1. gaseous AsMe2(tBu): PBE0-D3(BJ) min. d(As-C) (central atom–ligand) 1.963 Å, largest As-C separation between central As and a ligand C 2.005 Å, IAO atomic charge at the As center 0.51 e, central-atom As charge from Bader charge analysis 0.86 e
2. amorphous MoO3 with 4.1 × 10¹⁴ OH/cm² (model of Mo native oxide), reaction O-H* + SiMe3(NMe2) → O-SiMe3* + HNMe2 (SiMe3(NMe2) = (dimethylamino)trimethylsilane), 1.46 nm² cell: optB88-vdW//r2SCAN+rVV10 (remark: not checked against measurements; one patch of a glass that a learned potential made) overall reaction energy, separated reactants to separated products -1.09 eV
3. bare Cu(111) surface, Si2Cl6 adsorbed on a full inhibitor layer of butanethiol (bound by BuSH → C4H9S* + ½ H2; 6.1 per nm²), less one molecule per cell,, 1.48 nm² cell: r2SCAN+rVV10 shortest distance from the molecule's Cl to an inhibitor's H 2.92 Å, precursor Si height relative to the top of the undisturbed layer (highest heavy atom) 3.0 Å, q_Bader of the adsorbed molecule 0.01 e
4. a-In–Ga–Zn–O with cation ratio In:Ga:Zn = 2:1:1, Zn atom (bonded to 4 O at 1.88 to 2.01 Å), defect-free, quenched sample 4: LAK on r2SCAN geometries (remark: such values missed their lab check; a learned potential made the glass) ⁶⁷Zn quadrupole coupling C_Q (eQV_zz/h) -24.4 MHz
5. fluorinated monoclinic HfO2(001), with 7.6 bridging F per nm², after replacing 1.9 O per nm² by 2 F each, 1.05 nm² cell: r2SCAN+rVV10 (remark: from a provisional projection; the starting surface has a lower form) bond-averaged F-Hf ICOHP for added F atoms with Hf coordination number 2 -4.41 eV, average F–Hf ICOBI of added F atoms coordinated to 2 Hf 0.45
6. I2 adsorbed on the (10-12) facet of TaSi2 with Si as the terminating layer: rev-vdW-DF2 (remark: this method missed its lab check on binding energies) free energy of adsorption with harmonic vibrational contributions at 200 °C and 10 Pa 0.40 eV, free energy of adsorption with harmonic vibrational contributions at 300 °C and 10 Pa 0.63 eV, free energy of adsorption with harmonic vibrational contributions at 400 °C and 10 Pa 0.86 eV
7. B2 AlIr: r2SCAN+rVV10 percentage deviation of the relaxed volume from the rev-vdW-DF2 result -1.9 %
8. amorphous form of InGaZnO4, In atom (bonded to 5 O and 1 H; to 6 O without the defect; 2.37 Å from the defect) at an O vacancy holding one H (charge +1; as H on metal; the missing O was bonded to 3 In and 1 Ga; nearest metals Ga at 1.9 Å, In at 2.2 Å, In at 2.4 Å, In at 2.6 Å and Ga at 3.6 Å): HSE06 on r2SCAN geometries (remark: such values missed their lab check, which had only other elements; a learned potential made the glass) quadrupole coupling constant C_Q of ¹¹⁵In 302 MHz
9. F/a-Al2O3 at 7.2 F atoms nm⁻², surface Al atom (bonded to F and 4 O, and to Cl of the adsorbate; 1.8 Å below the adsorbate-free surface's top heavy atom) beside intact adsorbed SiH2Cl2, coverage 0.90 per nm²: HSE06 ΔSCF on r2SCAN+rVV10 geometries (remark: its lab check passed, but had no case like this; one small patch, and a learned potential made the glass; the surface is metastable, as it has a lower form) ΔBE(Al 2p3/2) vs. the substrate peak 0.71 eV
10. AlI2 on Al-terminated θ-CuAl2(001): r2SCAN+rVV10//rev-vdW-DF2 (remark: the same calculation in rev-vdW-DF2 missed its lab check) formation energy, ΔE_form, using solid Al, HI gas and H2 gas as references -3.35 eV
11. tantalum phosphide (TaP) (space group I4_1md), freestanding [110]-oriented nanowire, 0.65 nm in diameter,, 10 atoms per repeat, as Ta5P5, 300 K, current along the wire: r2SCAN (remark: not checked against measurements; partly reconstructed from the ideal cut) ballistic conductance 3.38 G₀, Sharvin conductance per unit area 0.781 ×10¹⁵ S/m², Sharvin conductance per unit area relative to the bulk value 14.5, electrical conductivity normalized to the bulk value for the same constant relaxation time 14.2
12. polar orthorhombic (Pca2_1) ZrO2, Gd on 6.25% of cation sites, Ti on 3.12% of cation sites, compensating O vacancies on 1.56% of O sites, stress-free, one quasi-random Zr29Gd2TiO63 cell, uniform polarization reversal with the polar and spacer layers swapping roles: HSE06 on r2SCAN+rVV10 geometries (remark: not checked against measurements) activation barrier for ferroelectric switching 20.8 meV per formula unit
13. gaseous Si2H6⁺, doublet, cation of: disilane: ωB97X-D3(BJ) ZPE 1.277 eV, lowest harmonic vibrational wavenumber 118 cm-1, highest vibrational frequency in the harmonic approximation 2327 cm-1
14. gas-phase dissociation TeCl(NMe2)⁺ → TeCl⁺ + NMe2: ωB97M-V//ωB97X-D3(BJ) (remark: not checked against measurements) 0 K dissociation energy 2.93 eV
15. NiAl (space group Pm-3m), free-standing 1.07 nm thick (111) film, 13 atomic layers, both faces Al-terminated, 300 K, current along [1-21]: PBEsol on rescaled r2SCAN geometries (remark: not checked against measurements) ballistic electrical conductance per unit transverse length 9.46 G₀/nm, Sharvin conductance per unit area 0.683 ×10¹⁵ S/m², Sharvin conductance per unit area relative to the bulk value 0.651, electrical conductivity normalized to the bulk value for the same constant relaxation time 0.676
16. P21/c-phase ZrO2 doped with scandium (6.25% of cations), with oxygen vacancies on 1.56% of oxygen sites for charge compensation and on another 1.56% without compensation, stress-free, one quasi-random Zr30Sc2O62 cell: r2SCAN (remark: not checked against measurements) mean static k value at fixed strain 19.8, one third of the trace of the optical dielectric tensor 4.97, minimum principal value of the static relative permittivity tensor at fixed strain 16.7, middle eigenvalue of the static dielectric tensor at fixed strain 20.6, largest principal static relative permittivity ε^S 22.0
17. the gas-phase dissociative electron attachment e⁻ + AuCl2 → AuCl⁻ + Cl: PBE0-D3(BJ)//ωB97X-D3(BJ) (remark: not checked against measurements) reaction threshold energy from thermochemistry at 0 K 0.54 eV
18. the gas-phase dissociation OF2 → OF + F: ωB97M-V//ωB97X-D3(BJ) (remark: not checked against measurements) energy required to break the bond at T = 0 K 1.65 eV
19. gas-phase reaction C6H5NH2 + Si(OCH3)(OSiH3)3 → Si(OH)(OSiH3)3 + C6H5NHCH3, second reactant: a molecular model of a methoxy group; surface modeled: silica: PBE0-D3(BJ)//ωB97X-D3(BJ) (remark: not checked against measurements) 298 K reaction enthalpy -26.2 kJ mol⁻¹
20. H-terminated Si(100)-(2×1) (one H per dimer atom), In atom (in C2H6In; bonded to 2 C, and to Si of the surface) of the adsorbed product of the step Si-H* + InMe3 → Si-InMe2* + CH4, coverage 0.85 per nm²: r2SCAN ΔSCF on r2SCAN+rVV10 geometries (remark: its lab check passed, but had no case like this; its calibration, in a metal, may not carry over; the product may have lower forms) In 3d5/2 binding energy (referenced to the vacuum level of the adsorbate-free surface, calibrated to one measured line) 449.27 eV
21. HF-induced splitting of Si(OSiH3)2F-OSiH3 (SiO2 model cluster) at its Si–O bond with H3O⁺ as co-reactant under aqueous conditions, 3 further explicit waters, etchant at 1 mol/L, its parts already together, associative path: r2SCAN-D4/SMD//B3LYP-D4 (remark: this method missed its lab check) Gibbs free energy of the reactant complex relative to the separated reactants at 25 °C 33.5 kJ mol⁻¹, free energy of TS1 (Si–F formation with H transfer) relative to the isolated reactants at 25 °C 65.7 kJ mol⁻¹, free energy of intermediate 1 (adduct) at 25 °C with respect to the separated reactants 53.9 kJ mol⁻¹, relative free energy of the second transition structure (H transfer) at 25 °C, with the sum of the isolated reactants set to zero 52.0 kJ mol⁻¹, Gibbs energy ΔG of the 2nd intermediate (addition complex) relative to the infinitely separated reactants at 25 °C 54.3 kJ mol⁻¹, Gibbs energy ΔG of the post-reactive complex relative to the reactants at infinite separation (25 °C) 31.3 kJ mol⁻¹
22. ruthenium cluster (n = 6) on a monolayer MoS2 support, lowest form found, unreacted with the surface: r2SCAN+rVV10 (remark: this method missed its lab check; its magnetic state differs between methods) −E_form per atom of the adsorbed cluster, relative to isolated adatoms (positive = stable) 1.30 eV, energy required to detach a single atom from the cluster onto the bare surface as an isolated adatom 1.94 eV, energy per metal atom referenced to the bulk phase of the metal 2.53 eV, cohesive energy per atom of the adsorbed cluster, including its bonding to the surface, vs. free atoms (positive = bound) 4.14 eV, energy required to break up into separate 3- and 3-atom clusters on the surface 2.84 eV
23. W, silver–vacancy pair moving on the tungsten sublattice, path: the lowest for long-range travel: RPBE (remark: the same calculation in PBEsol missed its lab check) migration volume ΔV_m = ∂E_m/∂P 1.0 Å³, rate of change of the diffusion barrier with equibiaxial tensile strain in the (110) plane, lowest value over orientations -93 meV/%, strain derivative of the migration barrier for biaxial strain in the (110) plane (tensile positive), maximum over orientations 49 meV/%, minimum strain derivative of the migration barrier over orientations, uniaxial stress along [100] (tensile strain positive) -9 meV/%, max. dE_m/dε over orientations (uniaxial stress ∥ [100], tensile ε > 0) -7 meV/%
24. Zn2SnO4 (space group P4122), Cl on O's site, on the 8d site with 3 Zn + 1 Sn neighbours at a mean 2.04 Å, with the pure elements as reservoirs: HSE06 (remark: not checked against measurements) formation energy with the Fermi level at midgap 1.02 eV, preferred defect charge q with the electron chemical potential at mid-gap 1 e, formation energy at the VBM for charge state +1 -0.64 eV